Computed values

orthorhombic Sc7Au2Te2 (space group Imm2, No. 44) by DFT (r2SCAN) => reflectance dip wavelength 470 nm, reflectance at the local minimum of the reflection spectrum 34 %
orthorhombic BaAuSn2As (space group Cmcm, No. 63) by r2SCAN+rVV10 => reflectance dip wavelength 490 nm, reflectance at the local minimum of the reflection spectrum 51 %
monoclinic Hf4PdCuP2 (space group Pm, No. 6) by DFT (r2SCAN) => reflectance dip wavelength 500 nm, reflectance at the local minimum of the reflection spectrum 39 %
monoclinic Y5CS5 (space group C2/m, No. 12) by DFT (r2SCAN) => reflectance dip wavelength 460 nm, reflectance at the local minimum of the reflection spectrum 18 %